Calculated properties

film of SiTe2(0001) [P-3m1] on BN(0001) [P6_3/mmc] by r2SCAN+rVV10 → shortest nearest-neighbor distance across the interface 3.61 Å, dipole potential step across the interface 0.276 eV
film of Cu(100) [Fm-3m] on Y2Ti2O7(100) [Fd-3m] by r2SCAN+rVV10 → shortest nearest-neighbor distance across the interface 1.94 Å, dipole potential step across the interface 0.678 eV
film of NiSi2(110) [Fm-3m] on BN(110) [F-43m] by r2SCAN+rVV10 → shortest nearest-neighbor distance across the interface 2.00 Å, dipole potential step across the interface 0.288 eV
film of Nb4AlC3(0001) [P6_3/mmc] on MgTe(11-20) [P6_3mc] by r2SCAN+rVV10 → shortest nearest-neighbor distance across the interface 2.83 Å, dipole potential step across the interface 0.659 eV